Calculated properties

Formula & System & Functional & Length of the new Si-H bond in the product [Å] \\
\hline
Si(100)-(2×1):H with one H on each dimer atom & etch step (*Si)SiF3 + HF(g) → *SiH + SiF4(g) (HF breaking the last Si-Si back bond; once the site has reacted with 2 HF), A = 1.18 nm² per surface cell & r²SCAN+rVV10 & 1.48 \\